{"compound": "diamond (C)", "system": "point defect Gd_C, defect charge -1, concentration 1e20 cm⁻³, carrier-phonon scattering not included", "method": "HSE06 (partly with r2SCAN force constants) + T-matrix and Boltzmann transport", "remark": "the same calculation in r2SCAN missed its lab check on dopants that give free carriers; from a small supercell, whose images affect the defect strongly", "average rate of phonon scattering by defects at 4 THz from bond-stiffness changes alone [ns⁻¹]": 5.0, "average rate of phonon scattering by defects at 6 THz from bond-stiffness changes alone [ns⁻¹]": 59, "average rate of phonon scattering by defects at 8 THz from bond-stiffness changes alone [ns⁻¹]": 810, "average rate of phonon scattering by defects at 12 THz from bond-stiffness changes alone [ns⁻¹]": 140, "average rate of phonon scattering by defects at 16 THz from bond-stiffness changes alone [ns⁻¹]": 170, "average rate of phonon scattering by defects at 24 THz from bond-stiffness changes alone [ns⁻¹]": 140}